Within r2SCAN, Ba$_{3}$Nb$_{2}$O$_{7}$ in I4/mmm, no. 139 is found to have a shear modulus μ of 70 GPa and an elastic modulus of 179 GPa.
Within r2SCAN, Rb$_{2}$Si$_{4}$O$_{9}$ in P$\bar{1}$, no. 2 is found to have a shear modulus μ of 11 GPa and an elastic modulus of 27 GPa. When Rb2Si4O9 (amorphous) is measured, the shear modulus is 18.2 GPa.
Within r2SCAN, Ta2MoCN2 in P3m1 is found to have a shear modulus μ of 245 GPa and an elastic modulus of 598 GPa.
Within r2SCAN+rVV10, ZnO2 in Pa-3 is found to have a shear modulus μ of 74 GPa and an elastic modulus of 193 GPa.
WO$_{3}$ in Pnma, no. 62 was studied in r2SCAN+rVV10, where its shear modulus μ equals 59 GPa and its elastic modulus equals 142 GPa.
TiPoTe in P3m1, no. 156 was studied in r2SCAN+rVV10, where its shear modulus μ equals 18 GPa and its elastic modulus equals 46 GPa.
Within r2SCAN, V$_{2}$Be$_{3}$Si in P6$_{3}$/mmc, no. 194 is found to have a shear modulus μ of 173 GPa and an elastic modulus of 395 GPa.
Within r2SCAN, Mg$_{2}$HfTiO$_{6}$ in R3, no. 146 is found to have a shear modulus μ of 87 GPa and an elastic modulus of 222 GPa.
Rb$_{6}$PdGe$_{4}$Cl$_{24}$ in C2/m, no. 12 was studied in r2SCAN+rVV10, where its shear modulus μ equals 5 GPa and its elastic modulus equals 13 GPa.
Ba$_{3}$ScTe$_{5}$ in P6$_{3}$/mcm, no. 193 was studied in r2SCAN+rVV10, where its shear modulus μ equals 20 GPa and its elastic modulus equals 51 GPa.
ZnPt2O5 in Pmn21 was studied in PBEsol, where its shear modulus μ equals 67 GPa and its elastic modulus equals 182 GPa.
Within r2SCAN, B$_{2}$O$_{3}$ in Ia$\bar{3}$, no. 206 is found to have a shear modulus μ of 3 GPa and an elastic modulus of 8 GPa. Experiment gives B2O3 (amorphous) a Young's modulus of 17.4 GPa (293 K). Experiment gives B2O3 (amorphous, glass) a shear modulus of 6.7 GPa (ultrasonic).
Rh3Zn2Si in P-3m1 was studied in r2SCAN, where its shear modulus μ equals 94 GPa and its elastic modulus equals 248 GPa.
Li$_{3}$Ti$_{4}$O$_{8}$ in P$\bar{4}$m2, no. 115 was studied in r2SCAN, where its shear modulus μ equals 115 GPa and its elastic modulus equals 281 GPa.
NpWO$_{6}$ in P4, no. 75 was studied in r2SCAN+U, where its shear modulus μ equals 65 GPa and its elastic modulus equals 148 GPa.
Mg$_{4}$GeP$_{4}$ in P$\bar{4}$3m, no. 215 was studied in r2SCAN, where its shear modulus μ equals 32 GPa and its elastic modulus equals 81 GPa.
Within r2SCAN, BaHo2PtO5 in Pnma is found to have a shear modulus μ of 57.6 GPa and an elastic modulus of 149 GPa.
tetragonal scheelite BiVO$_{4}$ was studied in r2SCAN, where its shear modulus μ equals 47 GPa and its elastic modulus equals 126 GPa.
Ta$_{3}$W$_{4}$GeSi$_{13}$ in I4mm, no. 107 was studied in r2SCAN+rVV10, where its shear modulus μ equals 186 GPa and its elastic modulus equals 433 GPa.
Within r2SCAN+rVV10, Ra6Pt2TlBi in Pmn21 is found to have a shear modulus μ of 11 GPa and an elastic modulus of 29 GPa.
RbBC$_{4}$N$_{4}$ in I4$_{1}$/a, no. 88 was studied in r2SCAN, where its shear modulus μ equals 6 GPa and its elastic modulus equals 16 GPa.
Mg$_{13}$Se$_{7}$S$_{6}$ in P6$_{3}$, no. 173 was studied in r2SCAN, where its shear modulus μ equals 19 GPa and its elastic modulus equals 51 GPa.
Within PBEsol, CaAlZr6N8 in P3m1 is found to have a shear modulus μ of 139 GPa and an elastic modulus of 348 GPa.
Within r2SCAN+rVV10, Ba5In4Sb6 in Pmmn is found to have a shear modulus μ of 23 GPa and an elastic modulus of 57 GPa.